Simulation summary

crystal  system  functional  remark  substitution energy (Zn taken from solid Zn, Ta returned to solid Ta) [eV]  segregation energy (from the like site 4.0 Å deep, negative if this site is favored) [eV]
Zn substituting for one Ta atom at a depth of 1.3 Å in Al-terminated Al3Ta(110)  Zn moves off-site on relaxation  r2SCAN+rVV10 on rescaled rev-vdW-DF2 geometries  the same calculation in rev-vdW-DF2 missed its lab check on pure metals  1.67  -0.53